Simulation summary

[DFT-PBEsol] zirconium disulfide (ZrS2) (space group Fm-3m, #225): volumetric mass density = 4.354 g/cm3, mean nearest-neighbour (NN) spacing = 2.680 Å, cell length a = 6.188 Å, d_min(Zr–any atom) = 2.680 Å [experiment: ZrS2 (hexagonal, P-3m1): density = 3.82 g/cm³ (298 K)]
[DFT-PBE] InBTeF4 (space group F-43m, #216): volumetric mass density = 4.761 g/cm3, mean nearest-neighbour (NN) spacing = 1.924 Å, cell length a = 7.715 Å, average distance from the Te site to its 20 nearest neighbors = 3.235 Å
[DFT-PBE] TaInS2 (space group P63/mmc, #194): volumetric mass density = 6.922 g/cm3, mean nearest-neighbour (NN) spacing = 2.588 Å, cell length a = 3.336 Å, unit-cell edge length c = 17.91 Å, average distance from the In site to its 2 nearest neighbors = 2.921 Å
[PBE+D3(BJ)] WSn2ReS8 (space group P3m1, #156): volumetric mass density = 6.117 g/cm3, mean nearest-neighbour (NN) spacing = 2.495 Å, cell length a = 3.385 Å, unit-cell edge length c = 23.64 Å, average distance from the Sn site to its 6 nearest neighbors = 2.553 Å
[r2SCAN+rVV10] B2NAs (space group C2/m, #12) (remark: doubtful: the cells may differ in a second way, such as a distortion that only some of them made, so their differences needn't come from the stated change): volumetric mass density = 4.250 g/cm3, mean nearest-neighbour (NN) spacing = 1.629 Å, average distance from the As site to its 3 nearest neighbors = 2.116 Å
[DFT-PBE] Sr2TiIrO6 (space group P4/mbm, #127): volumetric mass density = 6.877 g/cm3, mean nearest-neighbour (NN) spacing = 2.095 Å, cell length a = 5.573 Å, unit-cell edge length c = 7.949 Å
[DFT-r2SCAN] Ta2ReMoP4 (space group P3m1, #156): volumetric mass density = 10.63 g/cm3, mean nearest-neighbour (NN) spacing = 2.471 Å, cell length a = 3.282 Å, unit-cell edge length c = 12.85 Å, average distance from the Re site to its 6 nearest neighbors = 2.440 Å
[DFT-PBE] ZrCrO2 (space group P-6, #174): volumetric mass density = 6.237 g/cm3, mean nearest-neighbour (NN) spacing = 2.130 Å, cell length a = 5.148 Å, unit-cell edge length c = 6.098 Å, average distance from the Cr site to its 6 nearest neighbors = 2.171 Å
[DFT-PBEsol] rock salt cadmium telluride: volumetric mass density = 7.354 g/cm3, mean nearest-neighbour (NN) spacing = 3.004 Å, cell length a = 6.007 Å, average distance from the Cd site to its 6 nearest neighbors = 3.004 Å [experiment: CdTe (zincblende, F-43m): density = 5.854 g/cm³]
[DFT-PBEsol] RuPb2 (space group P42/mnm): volumetric mass density = 11.17 g/cm3, mean nearest-neighbour (NN) spacing = 2.659 Å, cell length a = 6.738 Å, unit-cell edge length c = 3.375 Å, average distance from the Pb site to its 6 nearest neighbors = 3.099 Å
[DFT-PBE] ZrTiSe4 (space group Cmmm, #65): volumetric mass density = 5.035 g/cm3, mean nearest-neighbour (NN) spacing = 2.581 Å, cell length a = 8.969 Å, unit cell dimension b = 9.045 Å, unit-cell edge length c = 3.699 Å, average distance from the Se site to its 3 nearest neighbors = 2.622 Å
[DFT-PBEsol] In2GaAlN4 (space group R3m, #160): volumetric mass density = 6.033 g/cm3, mean nearest-neighbour (NN) spacing = 1.988 Å, cell length a = 3.326 Å, unit-cell edge length c = 32.95 Å, average distance from the N site to its 4 nearest neighbors = 2.048 Å
[DFT-PBEsol] ZrPt7Si5Ge3 (space group Pm, #6): volumetric mass density = 11.93 g/cm3, mean nearest-neighbour (NN) spacing = 2.483 Å, cell length a = 6.086 Å, unit cell dimension b = 3.564 Å, unit-cell edge length c = 11.71 Å, ∠(a, c) of the conventional cell = 95.99 °
[DFT-r2SCAN] delta′-NbN (space group P63/mmc): volumetric mass density = 8.331 g/cm3, mean nearest-neighbour (NN) spacing = 2.211 Å, cell length a = 2.969 Å, unit-cell edge length c = 5.584 Å, d_min(Nb–any atom) = 2.211 Å [experiment: a = 2.965, c = 5.535 Å (δ', hexagonal); NbN (δ, cubic, B1 (rock-salt), Fm-3m): density = 8.47 g/cm³ (calculated from X-ray lattice constants)]
[PBE+D3(BJ)] BiTaTe2Se2 (space group P3m1): volumetric mass density = 8.531 g/cm3, mean nearest-neighbour (NN) spacing = 2.823 Å, cell length a = 3.631 Å, unit-cell edge length c = 13.69 Å, average distance from the Te site to its 3 nearest neighbors = 3.043 Å
[DFT-PBE] La2MnAlO6 (space group R-3, #148): volumetric mass density = 6.454 g/cm3, mean nearest-neighbour (NN) spacing = 2.036 Å, cell length a = 5.520 Å, unit-cell edge length c = 13.33 Å, average distance from the Al site to its 6 nearest neighbors = 1.923 Å